gas-phase reaction MoOCl4 + cyclo[CH2SiH2CH2SiH2] → MoO(CH2SiH2CH2SiH2Cl)Cl3, second reactant: a molecular model of a carbosilane ring of two Si; surface modeled: a low-k organosilicate / ωB97X-D3(BJ) / molybdenum–chlorine distance across the broken bond in the product: 5.78 angstrom / Mayer bond order (MBO) of the cleaved Mo–Cl bond in the product: 0.00 / distance between the newly bonded Mo and C atoms in the product: 2.14 angstrom / Mo-C Mayer BO (bond formed, product): 0.97 / distance between the newly bonded Si and Cl atoms in the product: 2.06 angstrom / Si-Cl Mayer BO (bond formed, product): 1.10
polar o-Hf0.5Zr0.5O2 with 12.5% of the cations replaced by Ce, (111) film at 0% biaxial strain, one quasi-random Hf14Zr14Ce4O64 cell, single domain, axis 1 the long one and 3 along the polarization as counted from fluorite / r2SCAN+rVV10 / frozen-ion piezoelectric constant e33: 0.64 C/m2 / ion-relaxation contribution to e33: -2.21 C/m2 / C33 at fixed internal atomic coordinates: 423 GPa
zinc blende Ga0.75Sc0.25N doped with 16.7% Lu on the cation sites, stress-free, one quasi-random Ga28Sc12Lu8N48 cell / HSE06 on r2SCAN+rVV10 geometries (remark: not checked against measurements) / valence-band maximum relative to that of the wurtzite phase, aligned at the anions: -0.14 eV / E_CBM − E_CBM(wurtzite), aligned at the anions: -0.17 eV
aqueous cleavage of the Hf-O bond of Hf(OH)3-OAl(OH)2(H2O) (a cluster model of doped or mixed HfO2) by HF2⁻, 3 further explicit waters, etchant at 1 mol/L, a path on which the metal first binds the new group / ωB97M-V/C-PCM//B3LYP-D4 (remark: this method missed its lab check; includes the metal's uptake of water; the metal may hold too few waters; forms with a further bridge, which can be much lower, were left out) / Gibbs free energy of association of the separated reactants into the reactant complex at 25 °C: -87.1 kJ/mol / ΔG of TS1 for Hf-F bond formation at 25 °C with respect to the separate reactants: -56.8 kJ/mol / Gibbs free energy at 25 °C of intermediate Int1 (after the metal binds a new ligand other than water, before bond cleavage) referenced to the infinitely separated reactants: -143.7 kJ/mol / Gibbs free energy of TS2 (Hf–F bond formation) relative to the separated reactants at 25 °C: -74.3 kJ/mol / ΔG(separated reactants → Int2) at 25 °C, with the bond still intact and a new ligand other than water on the metal: -174.9 kJ/mol / Gibbs free energy of TS3 (Hf-O bond cleavage) relative to the separated reactants at 25 °C: -102.5 kJ/mol